First-principles data

## ytterbium oxide chloride [R-3m]
r²SCAN+rVV10 results
electron effective mass in the ab plane: 41 m_0
me* along c: 50 m_0

## MFM-300(Sc) (C16H8O10Sc2)
r²SCAN+rVV10 results
electron effective mass in the ab plane: 2.8 m_0
me* along c: 1.4 m_0

## C5H9Al3FN2O12P3 [P-1]
r²SCAN+rVV10 results
me* at 6° from b: 8.5 m_0
electron effective mass at 11° from the normal to the ab plane: 45 m_0
electron effective mass m* along a direction tilted 7° from the reciprocal axis a*: 47 m_0

## Bi4(P2S6)3 [P21/c]
r²SCAN+rVV10 results
me* along b: 0.47 m_0
electron effective mass in a direction tilted 4 degrees from the a axis: 0.63 m_0
electron effective mass at 4° from the normal to the ab plane: 5.6 m_0

## RbCeSe4 [P4/nbm]
r²SCAN+rVV10 results
electron effective mass in the ab plane: 0.68 m_0
me* along c: 11 m_0

## C7H12Cl2O [P-1]
r²SCAN+rVV10 results
electron effective mass in a direction tilted 12 degrees from the a axis: 3.9 m_0
me* at 3° from b: 5.8 m_0
electron effective mass at 8° from the normal to the ab plane: 18 m_0

## Li3FeCuH6 [R-3m]
r²SCAN results
electron effective mass in the ab plane: 0.83 m_0
me* along c: 0.68 m_0

## CsZn2AsH2 [Cmcm]
r²SCAN results
me* along c: 0.20 m_0
effective mass of electrons along the crystallographic a axis: 2.2 m_0
me* along b: 17 m_0